[HSE06-D3(BJ)//r²SCAN+rVV10] (101)-oriented alpha-cristobalite SiO2 with a silanol number of 4.9 OH/nm2 (all single silanols), reaction O-SiH3* + MeNH2 → O-SiH2(NHMe)* + H2 (co-reactant's ligand exchange; following O-H* + SiH3(NiPr2) → O-SiH3* + HNiPr2; the grafted Si is bonded to one O of the surface), 1.63 nm² supercell (remark: not checked against measurements): E(pre-reaction complex) − E(surface) − E(gas-phase reactant) = -0.87 eV, reaction energy from separated reactants to separated products = -0.79 eV, overall reaction energy at the most favourable site found (isolated reactants → isolated products) = -0.88 eV, reaction energy from isolated reactants to adsorbed products (before desorption) = -0.86 eV, desorption energy of the gaseous byproduct = 0.07 eV
[r²SCAN+rVV10 on rescaled r²SCAN geometries] cubic ruthenium monosilicide in Pm-3m, Ar bound to the Si vacancy, Ar neighbors: 8 Ru + 6 Si, incl. vacancy formation energy, μ(Ar) from Ar(g), μ(Si) from elemental Si (remark: not checked against measurements): solution energy without ZPE correction = 7.36 eV, solution energy E_sol with r²SCAN ZPE = 7.41 eV
[HISS] an N vacancy near the interface of Si3N4 on the polar faces of Al0.25Ga0.75N, 5.0 Å into the amorphous Si3N4 from interface 1, the metal face, (0001), of Al0.25Ga0.75N against Si3N4, at a site bonded to 3 Si (remark: one site in one model; a metastable level in HSE06; includes a wider rearrangement of the stack; the carrier is trapped on other atoms nearby; its rebonding leaves an atom further out short of a bond; the same calculation in HSE06 missed its lab check): (+3/+2) charge transition level above the VBM of Al0.25Ga0.75N = 1.44 eV
[rev-vdW-DF2//r²SCAN+rVV10] hydroxylated bixbyite Y2O3(111), with 3.1 bridging OH per nm², reaction O-H* + Si2Cl6 → O-Si(SiCl3)Cl2* + HCl (first ligand exchange; SiCl3 = trichlorosilyl), 1.94 nm² cell (remark: not checked against measurements; other bonds change too): reaction energy from separated reactants to separated products = -1.75 eV, reaction energy from separated reactants to adsorbed products, before desorption = -2.06 eV, desorption energy E_des (gaseous product) = 0.31 eV